First-principles data

## amorphous multicomponent oxide with In, Ga and Zn cations in a mole ratio of 3:1:2, Zn atom (bonded to 4 O; 3.67 Å from the defect) at an O vacancy holding two H (charge +2; as one H on metal and a hydroxyl; the missing O was bonded to 1 In, 1 Ga and 2 Zn; nearest metals Zn at 1.7 Å, Ga at 2.0 Å, Zn at 2.1 Å, In at 3.0 Å and Ga at 3.4 Å)
DFT-r2SCAN results
remark: such values missed their lab check; a learned potential made the glass; includes a lasting rearrangement of the glass; the sign means little, as η is near 1
quadrupole coupling C_Q of ⁶⁷Zn: 18.6 MHz
field-gradient asymmetry η: 0.99